Computed values

HfO2:(La,Nb) in the polar Pca2₁ phase, on 6.25% and 6.25% of cation sites respectively, (001) film at -2% biaxial strain, one quasi-random Hf28La2Nb2O64 cell
functional: DFT-PBEsol
remark: not checked against measurements
unit-cell edge length a: 5.147 Å
b-axis length: 4.955 Å
lattice constant c: 5.152 Å

amorphous Al2O3 with 7.2 OH per nm², reaction MoCl5 → MoCl4* + Cl* at a full inhibitor layer of HCOOH (bound by HCOOH + OH* → CHO2* + H2O; 4.5 per nm²), less one molecule per cell,, 1.11 nm² cell
functional: optB88-vdW//r2SCAN+rVV10
remark: not checked against measurements; one patch of a glass that a learned potential made; the slab has a lower form
reaction energy from the separated reactants to the adsorbed products: 0.24 eV

gamma-indium monoselenide, Na interstitial
functional: r2SCAN+rVV10
sodium Bader net charge at a total defect charge of +1: 0.85 e

initially bare m-HfO2(-111) at an oxygen replacement density of 5.3 nm⁻², with 2 Br taking the place of each O, removal of one surface atom as HfBr4(g), 1.31 nm² cell
functional: RPBE//r2SCAN+rVV10
remark: not checked against measurements; a rebuilt layer, which a real surface needn't reach; an upper bound
E_rem, lowest value among the sites found, any ligands sourced from the surface: -0.17 eV

amorphous Si3N4 with 4.3 NH2 and 4.3 NH per nm², reaction N-H* + WF6 → N-WF5* + HF at a full inhibitor layer of acetic acid (bound by AcOH + NH2* → C2H3O2* + NH3; 4.3 per nm²), 1.16 nm² cell
functional: r2SCAN+rVV10
remark: not checked against measurements; its edge-sharing tetrahedra may be unusually reactive; one patch of a glass that a learned potential made; the slab has a lower form
transition-state energy relative to the separated reactants: 0.60 eV
barrier height measured from the adsorbed state: 1.10 eV
inhibitor-induced shift in transition-state energy (inhibited minus uninhibited surface, each at its best site): 1.04 eV
reaction energy from the separated reactants to the adsorbed products: -0.61 eV
reaction energy from the separated reactants to the separated products: -0.03 eV

one H2 molecule on free-standing pristine monolayer h-BN
functional: rev-vdW-DF2 on r2SCAN+rVV10 geometries
remark: r2SCAN+rVV10 missed its lab check on the few such cases measured
adsorption energy at the physisorption minimum (negative for binding): -0.052 eV

the reaction RuO4* → RuO3* + O* on Al-terminated RuAl(100)
functional: optB88-vdW//rev-vdW-DF2
remark: the same calculation in rev-vdW-DF2 missed its lab check; the barrier may be too low, as DFT didn't follow the whole path
TS energy vs. gas-phase reactant: -7.58 eV

bare W(110), reaction MoCp2H2 → C10H11Mo* + H* (by C-H scission; MoCp2H2 = bis(cyclopentadienyl)dihydridomolybdenum) at a full inhibitor layer of (dimethylamino)trimethylsilane (bound by SiMe3(NMe2) → SiC5H14N* + ½ H2; 2.0 per nm²), 1.48 nm² cell, gas at 10 Pa
functional: transition-state theory on optB88-vdW//r2SCAN+rVV10
remark: not checked against measurements; from a constrained structure, not a true saddle; other bonds change too; the inhibitors move aside, over an unknown barrier; the top may be a constrained point on the way into the layer; with estimated vibrations
log10 of the net rate per site in s⁻¹ at 150 °C, ignoring competing reactions: -20.3
log10 of the net rate per site in s⁻¹ at 250 °C, ignoring competing reactions: -16.6
log10 of the net rate per site in s⁻¹ at 350 °C, ignoring competing reactions: -14.0

SiOCN (amorphous, 11 at% H, model formula Si40O40N18C10H14), reaction Si-O + H2 → Si-H + H-O of one molecule with one Si-O bond, at one 1.62 Å bond picked as typical, with the attacked Si bonded to 3 O and 1 N, and the leaving O to 2 Si at an angle of 120° to the bond
functional: r2SCAN on r2SCAN+rVV10 geometries
remark: the same calculation in r2SCAN+rVV10 missed its lab check on reaction energies; the glass is a bond-switching model; the attacked bond doesn't fully break
reaction energy relative to the gas-phase molecule and the pristine glass (negative = exothermic): 1.78 eV

gas-phase reaction Ga(OtBu) → Ga + OtBu
functional: r2SCAN-D4//PBE0-D3(BJ)
remark: not checked against measurements
enthalpy of bond dissociation at 298 K: 392.1 kJ mol⁻¹

Ni3Li5N3 (P-62m), r2SCAN structure
functional: HSE06 + Boltzmann transport with a constant mean free path
remark: not checked against measurements
orbital contribution to the transverse MR ratio (3-axis avg., B·λ = 100 T·nm): 1.7 %
orbital contribution to the transverse MR ratio (3-axis avg., B·λ = 1000 T·nm): 72 %
longitudinal orbital MR (three-axis average, field × mean free path = 100 T nm): 1.2 %
longitudinal orbital MR (three-axis average, field × mean free path = 1000 T nm): 37 %

amorphous SiO2 (4.1 OH/nm²), etch step (*O)SiF3 + HCl(g) → *OH + SiClF3(g) (HCl breaking the last Si-O back bond; once the site has reacted with 1 HF), at a site where one Si atom starts bonded to F at 1.56, F at 1.57, F at 1.57, O at 1.59 Å, 1.45 nm² cell
functional: transition-state theory on r2SCAN+rVV10
remark: this method missed its lab check on barriers; one patch of a glass that a learned potential made; one site of one small amorphous model; the surface is metastable, as it has a lower form
log10 of the rate in s⁻¹ at which a free site reacts over the barrier with the gas at 1 Torr, 25 °C: -14.4
log10 of the rate in s⁻¹ at which a free site reacts over the barrier with the gas at 1 Torr, 250 °C: -7.4
log10 of the rate in s⁻¹ at which a free site reacts over the barrier with the gas at 1 Torr, 600 °C: -3.5
log10 of the rate constant (s⁻¹) from the adsorbed state at 25 °C: -9.7
log10 of the rate constant (s⁻¹) from the adsorbed state at 250 °C: -0.5
log10 of the rate constant (s⁻¹) from the adsorbed state at 600 °C: 4.4